## rutile iron dioxide
r2SCAN results
reaction Gibbs energy ΔG of the OH-to-O step: 1.95 eV
OH* binding free energy ΔG_OH: 1.93 eV
absolute deviation of ΔG_O − ΔG_OH from 1.6 eV: 0.35 eV

## Ni2CoV in I4/mmm
r2SCAN results
atomic volume: 11.0 Å³ per atom

## tetragonal samarium orthovanadate in I4_1/amd
r2SCAN results
remark: 4f moments left out
magnetization M: 0.00 μ_B/atom

## ZrPaSb in I4/mmm
r2SCAN+rVV10 results
ΔH_f: -0.47 eV per atom

## Os6B6H in P31m, treated as non-magnetic
r2SCAN results
atomic volume: 9.8 Å³ per atom

## SrZnSi in P63/mmc
r2SCAN results
magnetization M: 0.00 μ_B/atom

## ZrSeS in P2/m, (10-1)-oriented surface
r2SCAN+rVV10 results
specific surface energy: 0.39 J/m²

## LiInI2 in I41/amd
r2SCAN+rVV10 results
ΔH_f: -0.87 eV per atom